Simulation summary

zinc-blende GeSi (carriers: electrons, per-atom: 0.1) was studied in DFT (r2SCAN), where its superconducting temperature with 0.1 electrons per atom in r2SCAN equals 0.4 K, its superconducting temperature by anisotropic theory with 0.1 electrons per atom in r2SCAN equals 0.4 K, its electron-phonon coupling λ with 0.1 electrons per atom in r2SCAN equals 0.36 and its logarithmic mean energy of the phonons that couple with 0.1 electrons per atom in r2SCAN equals 19.5 meV. Within DFT (r2SCAN), ZrMnCo4Ga2 (R-3m, #166) is found to have a density of 8.60 g/cm³, an energy above competing phases of 40 meV/atom, a cohesive energy of 4.48 eV/atom and a states at Fermi level of 0.42 per eV per atom.